r²SCAN gives AgAsO2 (space group P2_1) a density of 6.03 g/cm³ and a cohesive energy of 3.72 eV/atom.

r²SCAN gives ZrNb2C2 (space group R-3m) a density of 7.29 g/cm³, an energy above competing phases of 3 meV/atom, a cohesive energy of 7.51 eV/atom and a states at Fermi level of 0.23 per eV per atom.